{"compound": "h-BN", "space_group": "P63/mmc", "system": "Si on B's site next to a vacancy of N, at the measured lattice, charge +1, spin 1/2, about C2 symmetry, nucleus: N with 2 B at 1.44 to 1.47 Å and 1 Si at 1.71 Å, 2.83 Å from the atom with the most spin, mean of 2 alike", "method": "HSE06", "¹⁴N Fermi contact hyperfine constant [MHz]": 5.86, "nitrogen-14 anisotropic hyperfine parameter (A∥ − a)/2 [MHz]": 1.51, "¹⁴N nuclear quadrupole coupling constant [MHz]": 0.64, "EFG asymmetry parameter η": 0.42, "net unpaired spin inside the atomic Voronoi polyhedron [electrons]": 0.023, "s contribution to the site's PAW-sphere spin magnetisation [electrons]": 0.002}
{"compound": "wurtzite GaN", "space_group": "P63mc", "system": "Ca on Ga's site next to Si on Ga's site, charge +1, spin 1/2, about C1 symmetry, nucleus: N with 4 Ga at 1.93 to 1.96 Å, 2.89 Å from the atom with the most spin", "method": "PBEsol on HSE06 geometries", "¹⁴N Fermi contact hyperfine constant [MHz]": 2.13, "nitrogen-14 anisotropic hyperfine parameter (A∥ − a)/2 [MHz]": 3.32, "¹⁴N nuclear quadrupole coupling constant [MHz]": 0.32, "net unpaired spin inside the atomic Voronoi polyhedron [electrons]": 0.063}
{"compound": "AlN", "system": "Mg–Mg complex (Mg_Al–Mg_Al), charge +1, spin 3/2, about C1 symmetry, nucleus: N with 2 Al at 1.87 to 1.88 Å and 2 Mg at 2.05 to 2.09 Å, with the most spin", "method": "r²SCAN on HSE06 geometries", "remark": "in a test radical the isotropic part was over 25% off the all-electron value", "¹⁴N Fermi contact hyperfine constant [MHz]": 10.3, "nitrogen-14 anisotropic hyperfine parameter (A∥ − a)/2 [MHz]": 9.20}
{"compound": "β-Si3N4", "system": "Ir at the Si position, charge -1, spin 1, about Cs symmetry, nucleus: N with 2 Si at 1.66 Å and 1 Ir at 2.03 Å, 2.03 Å from the atom with the most spin, mean of 2 alike", "method": "HSE06", "remark": "the ground state is unsure", "¹⁴N Fermi contact hyperfine constant [MHz]": 6.84, "nitrogen-14 anisotropic hyperfine parameter (A∥ − a)/2 [MHz]": 2.15, "¹⁴N nuclear quadrupole coupling constant [MHz]": -1.88, "EFG asymmetry parameter η": 0.40, "net unpaired spin inside the atomic Voronoi polyhedron [electrons]": 0.147, "s contribution to the site's PAW-sphere spin magnetisation [electrons]": 0.006}